| Compound | Space group | Theory | net magnetic moment μ [μB/atom] |
|---|---|---|---|
| orthorhombic lithium orthoplumbate | Cmcm | HSE06 | 0.00 |
| cubic ordered Cs0.5Li0.5Ge | Fd-3m | r²SCAN | 0.00 |
| monoclinic Gd2ONF | P2/m | r²SCAN | 0.00 |
| orthorhombic zirconium disilicide | Fddd | PBE | 0.00 |